| Formula | Symmetry | Functional | Result |
|---|---|---|---|
| Hg2Tl6Sb | P-62m, #189 | r2SCAN | main component Vzz of the EFG tensor at Hg 7.26 ×10²¹ V/m²; (Vxx − Vyy)/Vzz at the Hg site 0.00; magnitude of the Hg quadrupole coupling constant 68.0 MHz; highest nuclear quadrupole resonance frequency of mercury 34.0 MHz |
| Ni2PtCu2Ga2 | C2/m, #12 | r2SCAN | main component Vzz of the EFG tensor at Pt -15.9 ×10²¹ V/m²; (Vxx − Vyy)/Vzz at the Pt site 0.09 |
| BaPt4Ga2 | P42/mnm | r2SCAN | main component Vzz of the EFG tensor at Pt -11.8 ×10²¹ V/m²; (Vxx − Vyy)/Vzz at the Pt site 0.63 |
| WCrRhIr | Pmmm, #47 | r2SCAN | main component Vzz of the EFG tensor at Ir -3.51 ×10²¹ V/m²; (Vxx − Vyy)/Vzz at the Ir site 0.30; magnitude of the Ir quadrupole coupling constant 69.2 MHz; highest nuclear quadrupole resonance frequency of iridium 35.1 MHz |
| HgNi2TeO6 | R3, #146 | r²SCAN+U | main component Vzz of the EFG tensor at Hg 34.1 ×10²¹ V/m²; (Vxx − Vyy)/Vzz at the Hg site 0.00; magnitude of the Hg quadrupole coupling constant 319 MHz; highest nuclear quadrupole resonance frequency of mercury 159 MHz |
| Cu2PtGa | P4/mmm, #123 | r2SCAN | main component Vzz of the EFG tensor at Pt -12.4 ×10²¹ V/m²; (Vxx − Vyy)/Vzz at the Pt site 0.00 |
| LaAuSi | P-6m2 | r2SCAN | main component Vzz of the EFG tensor at Au 42.8 ×10²¹ V/m²; (Vxx − Vyy)/Vzz at the Au site 0.00 |
| WPd2Pt | P4mm, #99 | r2SCAN | main component Vzz of the EFG tensor at W 4.79 ×10²¹ V/m²; main component Vzz of the EFG tensor at Pt -2.13 ×10²¹ V/m²; (Vxx − Vyy)/Vzz at the Pt site 0.00 |
| Pd4AuTe | Cmmm | r2SCAN | main component Vzz of the EFG tensor at Au -10.8 ×10²¹ V/m²; (Vxx − Vyy)/Vzz at the Au site 0.14; magnitude of the Au quadrupole coupling constant 143 MHz; highest nuclear quadrupole resonance frequency of gold 71.8 MHz; (Vxx − Vyy)/Vzz at the Te site 0.79 |
| TiMoPt2 | P4/mmm, #123 | r2SCAN | main component Vzz of the EFG tensor at Mo 2.58 ×10²¹ V/m² |
| Pt2AgAu | P4mm, #99 | r2SCAN | main component Vzz of the EFG tensor at Au 2.68 ×10²¹ V/m²; (Vxx − Vyy)/Vzz at the Au site 0.00; magnitude of the Au quadrupole coupling constant 35.5 MHz; highest nuclear quadrupole resonance frequency of gold 17.7 MHz |
| Co4Ni3Pt | Pmma | r2SCAN | main component Vzz of the EFG tensor at Pt 2.55 ×10²¹ V/m²; (Vxx − Vyy)/Vzz at the Pt site 0.02 |